First-principles data

formula & case & functional & remark & C_Q (e²qQ/h) of ⁷¹Ga [MHz] \\
\hline
InGaZnO$_{4}$ (amorphous) & Ga atom (bonded to 5 O; 3.92 Å from the defect) at an O vacancy holding two H (charge 0; as two H on metals; the missing O was bonded to 1 In and 2 Ga; nearest metals Ga at 2.0 Å, Ga at 2.0 Å, In at 2.4 Å, Zn at 2.9 Å and Zn at 3.0 Å) & LAK on r2SCAN geometries & such values missed their lab check; a learned potential made the glass & 20.4 \\